Computed values

Calculations on CsLaAl2Ge2 (#25) ((001)-plane biaxial strain: +2.4%) with GGA-PBE yield a maximum distance from Al to its first-shell neighbors of 2.720 Å and a perpendicular strain ε_⊥ along the (001) normal of -1.457 %.

With GGA-PBEsol, we obtain for Al2PAs (Pmn21) (+0.8% biaxial strain in the (001) plane) a maximum distance from Al to its first-shell neighbors of 2.465 Å and a perpendicular strain ε_⊥ along the (001) normal of -0.406 %.

With GGA-PBEsol, we obtain for CrAlB3 (#8) ((001)-plane biaxial strain: -1%) a maximum distance from Al to its first-shell neighbors of 2.530 Å and a perpendicular strain ε_⊥ along the (001) normal of 0.353 %.

Calculations on CoAl7 (Pmmm) (+0.5% biaxial strain in the (001) plane) with GGA-PBEsol yield a maximum distance from Al to its first-shell neighbors of 2.949 Å and a perpendicular strain ε_⊥ along the (001) normal of -0.365 %.

With GGA-PBE, we obtain for Ti3Ru2Al3 (Pmm2) (-1.6% uniaxial strain along [100]) a maximum distance from Al to its first-shell neighbors of 3.230 Å and an average lateral strain of 0.627 %.

With GGA-PBEsol, we obtain for AlTaO4 (#15) ((001)-plane biaxial strain: +2.25%) a maximum distance from Al to its first-shell neighbors of 1.815 Å and a perpendicular strain ε_⊥ along the (001) normal of -2.555 %.

With PBE+D3(BJ), we obtain for AlCl3 (#12) (under 4 GPa) a maximum distance from Al to its first-shell neighbors of 2.302 Å and a volume strain ε_V of -12.41 %.

With GGA-PBE, we obtain for Co2Au2In3Al3 (#6) ((001)-plane biaxial strain: -1.2%) a maximum distance from Al to its first-shell neighbors of 3.021 Å and a perpendicular strain ε_⊥ along the (001) normal of 1.575 %.

With GGA-PBEsol, we obtain for ordered Ga0.5Al0.5P (#31) ((001)-plane biaxial strain: -3%) a maximum distance from Al to its first-shell neighbors of 2.343 Å and a perpendicular strain ε_⊥ along the (001) normal of 2.818 %.

With GGA-PBEsol, we obtain for TbAl4 (#74) a maximum distance from Al to its first-shell neighbors of 3.104 Å.

Calculations on η2-AlCu (under uniaxial strain of +3% in the [001] direction) with r2SCAN meta-GGA yield a maximum distance from Al to its first-shell neighbors of 3.129 Å and an average lateral strain of -0.656 %.

With GGA-PBE, we obtain for InAl2N3 (Cm) (+1.6% biaxial strain in the (100) plane) a maximum distance from Al to its first-shell neighbors of 1.997 Å and a perpendicular strain ε_⊥ along the (100) normal of -1.203 %.